Ni5Ba6O15 [R32, no. 155] / DFT-HSE06 / computed direct band gap: 2.53 eV
WKCsS4 [P21/m, no. 11] / r2SCAN+rVV10 / computed lowest direct bandgap including spin-orbit interaction: 2.30 eV
Ti5GeSb2 [I4/mcm, no. 140] / DFT-r2SCAN / avg. Bader charge (Ti): 1.00 e / avg. Bader charge (Ge): -1.54 e / avg. Bader charge (Sb): -1.73 e
PuLi2Rb3Br9 [P-3m1, no. 164] / DFT-HSE06 / computed band gap: 1.40 eV